Computed values

At the r²SCAN+rVV10 level, a surface O atom (bonded to Si, and to Hf of the adsorbate; 0.3 Å below the adsorbate-free surface's top heavy atom) beside the adsorbed product of the step O-Hf(NEt2)3* → O-HfH(NEt2)2* + EtN=CHMe (earlier: Hf(NEt2)4 binds at O-H and loses NEt2 as HNEt2) on α-cristobalite SiO2(101) with 4.9 single silanols per nm² (coverage 0.61 per nm²) (remark: the product may have lower forms) shows an O-Si bond distance of 1.59 Å and a substrate–adsorbate bond distance d(O–Hf) of 1.96 Å.